Calculations on the neutral point defect Va_Pt (4-fold site) in Y2Pt3AgGe4 (P-4m2) (supercell size: 30 atoms, reference: pure elements) with rMS-RPBEl (remark: doubtful: it includes the strain energy of another functional's geometry) yield a formation enthalpy of 2.02 eV.
With r²SCAN, we obtain for the neutral point defect Va_Ge in α-cristobalite GeO2 (24-atom supercell, O-rich conditions) a formation enthalpy of 6.74 eV.